DFT results

We ran r2SCAN on Zn₃MnS₄ (P3m1) and found that its mean Bader charge (Zn) is 0.97 e, its mean Bader charge (Mn) is 1.22 e and its mean Bader charge (S) is -1.03 e.